formula & system & theory & result \\
\hline
HNEt2 adsorbed on bare Ru(0001) & molecular adsorption, coverage 0.99 nm⁻² & r2SCAN+rVV10 & shortest bond from adsorbate N to surface Ru 2.24 Å; largest change in C-N bond length on adsorption 0.033 Å; largest change in C-H bond length on adsorption -0.012 Å \\
N* on clean RuAl(110) & surface concentration 1.00E14 cm-2 & RPBE & shortest bond from adsorbate N to surface Ru 1.86 Å \\